Simulation summary

According to transition-state theory on optB88-vdW//r2SCAN+rVV10, the reaction WF6 → WF5* + F* at a full inhibitor layer of butanethiol (bound by BuSH → C4H9S* + ½ H2; 6.1 per nm²) on bare W(110) (1.48 nm² cell, gas at 10 Pa) (remark: not checked against measurements; from a constrained structure, not a true saddle; its electronic state is in doubt; the inhibitors move aside, over an unknown barrier; the top may be a constrained point on the way into the layer; with estimated vibrations) has a log10 of the reaction probability at 400 °C of -21.7.

According to transition-state theory on rev-vdW-DF2//r2SCAN+rVV10, the reaction [C4H9S]* + Y(MeCp)3 → MeCp* + [C4H9S]Y(MeCp)2 (Y(MeCp)3 = tris(methylcyclopentadienyl)yttrium) at a full inhibitor layer of butanethiol (bound by BuSH → C4H9S* + ½ H2; 5.6 per nm²) on TiN (100), bare (1.78 nm² cell, gas at 10 Pa) (remark: not checked against measurements; an inhibitor lifts off the surface, over an unknown barrier; from a constrained structure, not a true saddle; the reference layer relaxed to a lower form; with estimated vibrations) has a log10 of the reaction probability at 250 °C of -51.2.

At the transition-state theory on rev-vdW-DF2//r2SCAN+rVV10 level, the reaction [C2H3O2]* + Ru(cymene)(chd) → [C2H3O2]Ru(cymene)* + chd (Ru(cymene)(chd) = (1,3-cyclohexadiene)(p-cymene)ruthenium) at a full inhibitor layer of acetic acid (bound by AcOH + OH* → C2H3O2* + H2O; 3.4 per nm²) on amorphous SiO2 surface with an OH density of 4.1 nm⁻² (1.45 nm² cell, gas at 10 Pa) (remark: not checked against measurements; from a constrained structure, not a true saddle; one patch of a glass that a learned potential made; the products lie above the transition state; the slab has a lower form; with estimated vibrations) shows a log10 of the reaction probability at 250 °C of -28.5.

According to transition-state theory on HSE06-D3(BJ)//r2SCAN+rVV10, the reaction N-H* + SiCl4 → N-SiCl3* + HCl on amorphous Si3N4 with 4.3 NH2 and 4.3 NH per nm² (1.16 nm² cell, gas at 10 Pa) (remark: r2SCAN+rVV10 missed its lab check on sticking probabilities; a lower path may exist; an adduct forms first, over the path's highest saddle; its edge-sharing tetrahedra may be unusually reactive; one patch of a glass that a learned potential made; the slab has a lower form) has a log10 of the reaction probability at 250 °C of -1.2.

According to transition-state theory on r2SCAN+rVV10, the reaction Mo(PhEt)2 → Mo(PhEt)* + PhEt (Mo(PhEt)2 = bis(ethylbenzene)molybdenum) on amorphous WO3 with 4.1 OH per nm² (a model of tungsten's native oxide) (1.46 nm² cell, gas at 10 Pa) (remark: this method missed its lab check on sticking probabilities; a lower path may exist; an upper limit; from a constrained structure, not a true saddle; its electronic state is in doubt; one patch of a glass that a learned potential made; with estimated vibrations) has a log10 of the reaction probability at 250 °C of -2.5.

At the transition-state theory on r2SCAN+rVV10 level, the reaction O-H* + MoO2Br2 → O-MoO2Br* + HBr on OH-terminated disordered RuO2 layer on Ru(0001) at 3.8 OH/nm², modelling native ruthenium oxide (1.57 nm² cell, gas at 10 Pa) (remark: this method missed its lab check on sticking probabilities; one patch of a glass that a learned potential made) shows a log10 of the reaction probability at 250 °C of 0.0.

At the transition-state theory on optB88-vdW//r2SCAN+rVV10 level, the reaction C4H10O3P* + H2 → BuPO3H2 + H* at a full inhibitor layer of butylphosphonic acid (bound by BuPO3H2 → PC4H10O3* + ½ H2; 5.9 per nm²) on bare Mo(110) surface (1.54 nm² cell, gas at 10 Pa) (remark: r2SCAN+rVV10 missed its lab check on layers' densities and losses; a higher saddle may lie on the way; a lower path may exist; other bonds change too) shows a log10 of the reaction probability at 250 °C of -14.5.

At the transition-state theory on r2SCAN+rVV10 level, the reaction [C6H5O]* + HfCl4 → Cl* + [C6H5O]HfCl3 at a full inhibitor layer of phenol (bound by phenol → C6H5O* + ½ H2; 4.7 per nm²), less one molecule per cell, on bare Cu(111) (1.48 nm² cell, gas at 10 Pa) (remark: not checked against measurements; no saddle was found; the products lie above the transition state; with estimated vibrations) shows a log10 of the reaction probability at 250 °C of 0.0.

According to transition-state theory on optB88-vdW//r2SCAN+rVV10, the reaction [C6H6N]* + Hf(NMe2)4 → NMe2* + [C6H6N]Hf(NMe2)3 (Hf(NMe2)4 = tetrakis(dimethylamido)hafnium) at a full inhibitor layer of aniline (bound by aniline + OH* → C6H6N* + H2O; 4.9 per nm²), less one molecule per cell, on hydroxylated wurtzite ZnO(0001) (5.6 bridging OH/nm²) (1.44 nm² cell, gas at 10 Pa) (remark: not checked against measurements; a higher saddle may lie on the way; a surface atom is drawn up, over an unknown barrier; no saddle was found; the polar slab has an unscreened field; the products lie above the transition state; with estimated vibrations) has a log10 of the reaction probability at 250 °C of -29.5.

At the transition-state theory on r2SCAN+rVV10 level, the reaction [C4H9S]* + Ru(EtCp)2 → EtCp* + [C4H9S]Ru(EtCp) (Ru(EtCp)2 = bis(ethylcyclopentadienyl)ruthenium) at a full inhibitor layer of butanethiol (bound by BuSH + OH* → C4H9S* + H2O; 5.8 per nm²) on hydroxylated hexagonal La2O3(0001), with 10.0 OH per nm² (1.20 nm² cell, gas at 10 Pa) (remark: not checked against measurements; from a constrained structure, not a true saddle; the slab has a lower form; the surface has many forms, and lower ones may exist; with estimated vibrations) shows a log10 of the reaction probability at 250 °C of -102.3.

At the transition-state theory on r2SCAN+rVV10 level, the reaction MoO2Cl2 → MoO2Cl* + Cl* at a full inhibitor layer of aniline (bound by aniline → C6H6N* + ½ H2; 3.4 per nm²), less one molecule per cell, on bare WC(0001), W-terminated (0.88 nm² cell, gas at 10 Pa) (remark: not checked against measurements; an upper limit; the layer has a lower form; with estimated vibrations) shows a log10 of the reaction probability at 400 °C of 0.0.

At the transition-state theory on optB88-vdW//r2SCAN+rVV10 level, the reaction Mo(C6H6)2 → Mo(C6H6)* + C6H6 on amorphous TiO2 surface with an OH density of 4.1 nm⁻² (1.46 nm² cell, gas at 10 Pa) (remark: r2SCAN+rVV10 missed its lab check on sticking probabilities; a lower path may exist; a spin crossing wasn't calculated; a structure isn't fully relaxed; one patch of a glass that a learned potential made; the saddle covers only part of the step; the saddle may be that of another motion) shows a log10 of the reaction probability at 250 °C of -1.4.

At the transition-state theory on ωB97M-V//r2SCAN+rVV10 level, the reaction [C4H9S]* + MoO2Cl2 → Cl* + [C4H9S]MoO2Cl at a full inhibitor layer of butanethiol (bound by BuSH + OH* → C4H9S* + H2O; 3.8 per nm²) on m-HfO2(-111) with surface hydroxyls present as bridging OH (2.3 nm⁻²) and terminal OH (2.3 nm⁻²) (1.31 nm² cell, gas at 10 Pa) (remark: not checked against measurements; a higher saddle may lie on the way; its electronic state is in doubt; no saddle was found; the products lie above the transition state; with estimated vibrations) shows a log10 of the reaction probability at 400 °C of -1.9.

According to transition-state theory on r2SCAN+rVV10, the reaction MoO2Cl2 → MoO2Cl* + Cl* at a full inhibitor layer of butylphosphonic acid (bound by BuPO3H2 → PC4H10O3* + H*; 3.8 per nm²), less one molecule per cell, on bare TiSi2 (C54) (001) (1.57 nm² cell, gas at 10 Pa) (remark: not checked against measurements; from a constrained structure, not a true saddle; no saddle was found; the slab has a lower form; with estimated vibrations) has a log10 of the reaction probability at 400 °C of 0.0.

At the transition-state theory on rev-vdW-DF2//r2SCAN+rVV10 level, the reaction [C4H9S]* + MoCl5 → Cl* + [C4H9S]MoCl4 at a full inhibitor layer of butanethiol (bound by BuSH → C4H9S* + ½ H2; 7.0 per nm²) on bare Rh(111) surface (0.99 nm² cell, gas at 10 Pa) (remark: not checked against measurements; a surface atom is drawn up, over an unknown barrier; an inhibitor lifts off the surface, over an unknown barrier; from a constrained structure, not a true saddle; its electronic state is in doubt; r2SCAN+rVV10's magnetism here may be an artefact; with estimated vibrations) shows a log10 of the reaction probability at 400 °C of -29.0.

According to transition-state theory on optB88-vdW//r2SCAN+rVV10, the reaction O-H* + Zr(NMe2)4 → O-Zr(NMe2)3* + HNMe2 (Zr(NMe2)4 = tetrakis(dimethylamido)zirconium) at a full inhibitor layer of butanethiol (bound by BuSH + OH* → C4H9S* + H2O; 3.0 per nm²) on hydroxylated m-ZrO2(-111) slab carrying 4.5 bridging OH per nm² (1.33 nm² cell, gas at 10 Pa) (remark: not checked against measurements; an unconfirmed saddle; other bonds change too; the true top may be higher; with estimated vibrations) has a log10 of the reaction probability at 250 °C of -3.0.